Calculated properties

At the PBEsol level, Ag₅PO₄F₂ [Amm2, no. 38] (-3% uniaxial strain along [100]) shows a strain energy per atom of 2.967 meV/atom and an axial stress under uniaxial loading (tensile positive) of -2.446 GPa. At the PET-OMAD-S (machine-learned potential) level, Al₂Pd₂La [P4/nmm, no. 129] (+1% biaxial strain in the (001) plane) shows a strain energy per atom of 1.016 meV/atom and a ⟨σ∥⟩ (tension positive) of 0.813 GPa. At the PBEsol level, Zn₂MgO₃ [P3m1, no. 156] (+2.4% uniaxial strain along [11-20]) shows a strain energy per atom of 2.487 meV/atom and an axial stress under uniaxial loading (tensile positive) of 2.763 GPa. At the EAM (force field) level, Pd₂W₃ [I4/mmm, no. 139] (+3% biaxial strain in the (110) plane) (remark: doubtful: this method may have relaxed the cell to another structure than the given one) shows a strain energy per atom of -3.812 meV/atom and a ⟨σ∥⟩ (tension positive) of -15.70 GPa.